Calculated properties

When ordered AgIn$_{0.5}$Ga$_{0.5}$O$_{2}$ (P312, trigonal) is calculated with PBEsol, the strong-absorption onset (α = 10 μm⁻¹) is 2.920 eV, the reflectance at 589 nm is 21.71 %, the refractive index n (λ = 589 nm) is 2.744, the k at 589 nm is 0.032, the refractive index n (λ = 193 nm) is 1.479 and the k at 193 nm is 0.781.

We ran PBEsol on Pb$_{2}$SnS$_{3}$ (Immm, orthorhombic) (input structure: Imm2) and found that its cell volume per atom is 25.0 Å³ per atom.

We ran GW (G0W0@HSE06) on Cd$_{3}$PbSeTe$_{3}$ (P3m1, trigonal) (in the Cd$_{3}$HgSeTe$_{3}$ lattice) and found that its theoretical smallest valence-to-conduction band gap at the same k-point is 1.841 eV.

When MgCN$_{2}$ (R$\bar{3}$m, rhombohedral) (-2% uniaxial deformation along [0001]) is calculated with TM, the cell volume per atom is 10.7 Å³ per atom.

When Cu$_{2}$Au$_{3}$Sn (Cmmm, orthorhombic) is calculated with PBEsol, the bulk modulus is 141 GPa.

We ran PBEsol on Au3CuInBi (P3m1) and found that its volumetric mass density is 13.53 g cm⁻³, its avg. NN distance r$_{NN}$ is 2.728 Å, its a is 4.348 Å, its lattice parameter c is 7.334 Å and its Au-site bond distance averaged over the first neighbor shell is 3.122 Å.

We ran HISS+SOC on C12H8AuN5O3 (C2) and found that its theoretical smallest valence-to-conduction band gap at the same k-point is 3.045 eV and its m$_{h}$* (harmonic average over directions) is 1.766 m_0.

We ran r2SCAN+D3(BJ) on C3H6N2S (P21/c) (remark: doubtful: the cells may differ in a second way, such as a distortion that only some of them made, so their differences needn't come from the stated change) and found that its minimum optical phonon frequency ω$_{min}$ at the Γ point (imaginary modes negative) is -56.24 cm⁻¹.

When Sc$_{2}$Pt$_{3}$Pd$_{3}$ (Pmmm, orthorhombic) is calculated with WC (remark: doubtful: it includes the strain energy of another functional's geometry), the E$_{form}$ is -0.96 eV per atom.

We ran RPA@PBEsol on Li$_{3}$Ge (Fm$\bar{3}$m, cubic) (remark: doubtful: it includes the strain energy of another functional's geometry) and found that its E$_{form}$ is -0.33 eV per atom.

When ZrScCu (P4/nmm) (on the lattice of ZrTiCu) is calculated with WC, the near-Fermi-level density of states (DOS, window half-width ≈ 0.2 eV) is 1.185 states/eV per atom.

When Fe2Co2Al (R-3m) is calculated with PBEsol+SOC, the near-Fermi-level density of states (DOS, window half-width ≈ 0.2 eV) is 0.558 states/eV per atom, the largest single-site spin moment (m$_{max}$) is 2.395 μB and the largest absolute orbital contribution to an atom's magnetic moment is 0.052 μB.